r2SCAN with HSE06 band edges predicts that P on the Si site in moissanite-6H (SiC) (site 2b at 1/3 2/3 0.83) (remark: further charges may be stable) has a (+/0) level relative to the valence band maximum of 2.83 eV and a (+/0) level's depth below the conduction band minimum of 0.08 eV. As measured, SiC (6H, P63mc) has a defect level below the conduction band of 80 meV (for P, donor, hexagonal Si site) and a defect level below the conduction band of 0.085 eV (for P, donor, shallower of two levels).
PBE0 predicts that the Al–In complex (Al_Sn–In_Sn) in tetragonal rutile SnO2 (remark: the host may rearrange around Al_Sn–In_Sn(+1)) has a (+/0) level relative to the valence band maximum of 1.14 eV.
HSE06 predicts that Sb on Sn's site in Cu2BeSnSe4 (space group I-4) has a (+/0) level relative to the valence band maximum of 0.59 eV, a (+/0) level's depth below the conduction band minimum of 0.61 eV, a (0/-) level relative to the valence band maximum of 1.14 eV and a (0/-) level's depth below the conduction band minimum of 0.06 eV.
r2SCAN with HSE06 band edges gives a H interstitial defect in calcium gallium sulfide CaGa2S4 (space group Fddd) a (+/-) level relative to the valence band maximum of 2.02 eV and a (+/-) level's depth below the conduction band minimum of 1.94 eV.
r2SCAN with HSE06 band edges gives C on the O site in cubic Sc2O3 a (-/2-) level relative to the valence band maximum of 3.81 eV and a (-/2-) level's depth below the conduction band minimum of 1.89 eV.
HSE06 predicts that F on the O site in BaHI3O9 (space group P2_1/c) (site 4e at 0.34 0.7 0.74) has a (+/-) level relative to the valence band maximum of 2.71 eV and a (+/-) level's depth below the conduction band minimum of 2.02 eV.
r2SCAN with HSE06 band edges gives a Sc-site vacancy in Sc2SeS2 (space group Immm) (remark: further charges may be stable) a (3+/+) level relative to the valence band maximum of 0.32 eV, a (3+/+) level's depth below the conduction band minimum of 1.81 eV, a (+/3-) level relative to the valence band maximum of 0.74 eV and a (+/3-) level's depth below the conduction band minimum of 1.39 eV.
DD-RSH-CAM gives an O-site vacancy in beta-BaZr(PO4)2 (remark: further charges may be stable; The perfect crystal gains by a distortion that a defect or a carrier set off in another calculation, so it is probably unstable at 0 K, and these numbers are for the undistorted form) a (2+/+) level relative to the valence band maximum of 3.85 eV, a (2+/+) level's depth below the conduction band minimum of 4.26 eV, a (+/0) level relative to the valence band maximum of 4.45 eV and a (+/0) level's depth below the conduction band minimum of 3.67 eV.
HSE06 predicts that Ca on the La site in SrLaMgTaO6 (space group Pc) has a (+/-) level relative to the valence band maximum of 0.83 eV and a (+/-) level's depth below the conduction band minimum of 4.97 eV.
r2SCAN with HSE06 band edges predicts that P on the Si site in K6Si2O7 (space group P2_1/c) (remark: further charges may be stable) has a (+/-) level relative to the valence band maximum of 4.58 eV and a (+/-) level's depth below the conduction band minimum of 0.67 eV.
r2SCAN with HSE06 band edges predicts that a H interstitial defect in double perovskite Ba2DySbO6 (remark: 4f levels left out) has a (+/-) level relative to the valence band maximum of 4.03 eV and a (+/-) level's depth below the conduction band minimum of 1.60 eV.
HSE06 predicts that Al on Hf's site next to Mg on Hf's site in monoclinic HfO2 (space group P21/c) (remark: the host may rearrange around Al_Hf–Mg_Hf(-1)) has a (-/3-) level relative to the valence band maximum of 1.96 eV and a (-/3-) level's depth below the conduction band minimum of 3.72 eV.